Simulation summary

Crystal, Space group, Functional, Volume [Å³ per atom]
francium tantalum chloride FrTaCl6, "C2/c, No. 15", rev-vdW-DF2, 29.3
copper iron gold oxide CuFe4Au3O12, "Im-3, No. 204", r2SCAN, 10.5